Within SevenNet-l3i5 (machine-learned potential), Au2Cu2SnSb (I4mm) is found to have a heat of formation of -0.07 eV per atom.